DFT results

When Pb4Bi in P-3m1 is calculated with DFT-HSE06, the formation energy is 0.05 eV/atom.

When WRh2Cu in I4/mmm, #139 is calculated with DFT-r2SCAN, the formation energy is -0.16 eV/atom.